tetragonal Ga2TeSe2(103) surface (I41md) by r2SCAN => surface energy 0.51 J/m2
CuAu-I ordered InGaAs2 (P-4m2), (112) surface by r2SCAN+rVV10 => surface energy 0.74 J/m2
monoclinic Mn2Ga2Sn(11-1) surface (C2/m) by r2SCAN => surface energy 0.76 J/m2
tetragonal In2TeS2(101) surface (I41md) by r2SCAN => surface energy 0.44 J/m2
hexagonal Th2Mn12P7(11-20) surface (P-6) by r2SCAN => surface energy 1.55 J/m2
Ba2WO3F4 (Cc), (110) surface by r2SCAN => surface energy 0.47 J/m2
monoclinic ordered AgAlSe0.5S1.5(20-1) surface (C2) by r2SCAN => surface energy 0.50 J/m2
Ta3Sn (Pm-3n), (100) surface by r2SCAN => surface energy 2.26 J/m2
Na2In2SiS6 (Cc), (111) surface by r2SCAN => surface energy 0.41 J/m2
osarsite (OsAsS), (11-1)-oriented surface by r2SCAN => surface energy 1.57 J/m2
Ho2Ir3Ga9 (Cmcm), (310) surface by r2SCAN => surface energy 1.37 J/m2
pyrite-type CdSe2(201) surface by r2SCAN => surface energy 0.41 J/m2
BaPtGa (P213), (110) surface by r2SCAN => surface energy 0.68 J/m2
orthorhombic ordered In0.5Al0.5N(110) surface (Pmc21) by r2SCAN => surface energy 1.73 J/m2
cubic CuIn5Se4S4(100) surface (F-43m) by r2SCAN => surface energy 0.37 J/m2
tetragonal Mo9NiSi6(110) surface (I-42m), spin polarisation off by r2SCAN => surface energy 2.50 J/m2